Calculated properties

* silicon carbide (P6_3mc), interstitial He at the C core of the basal 90° Shockley partial, 4H polytype, Burgers vector 1/3⟨1-100⟩, line along ⟨11-20⟩, glide plane (0001), core structure: glide set, with the single-period reconstruction, one defect per 12.3 Å of line: HSE06 on r2SCAN geometries (remark: the same calculation in r2SCAN missed its lab check in Si; the clean core has a lower form, which was corrected for) binding energy to the dislocation (positive if they attract, Fermi level 0.51 eV above the valence band) 0.66 eV, binding energy to the dislocation (positive if they attract, Fermi level 2.61 eV above the valence band) 0.66 eV